DFT results

hybrid DFT (HSE06) run on 4H-SiC (P63mc), interstitial Ta, 4H polytype, charge +2, spin 1/2, about Cs symmetry, nucleus: Ta with 6 C at 2.03 to 2.50 Å and 5 Si at 2.26 to 2.51 Å, part of the defect and with the most spin (remark: transition-metal guests' couplings missed their lab check; the orbital term is left out, and may be large; the isotropic part lacks core polarization; in a test radical the isotropic part was over 25% off the all-electron value) finished: A_dip(¹⁸¹Ta) (A∥ = A_iso + 2A_dip) = -33.9 MHz
DD-PBE0 on HSE06 geometries run on baddeleyite (zirconia), Ta at the Zr position, charge 0, spin 1/2, about C1 symmetry, nucleus: Ta with 7 O at 2.01 to 2.23 Å, part of the defect and with the most spin (remark: transition-metal guests' couplings missed their lab check; the orbital term is left out, and may be large; the isotropic part lacks core polarization) finished: A_dip(¹⁸¹Ta) (A∥ = A_iso + 2A_dip) = 77.3 MHz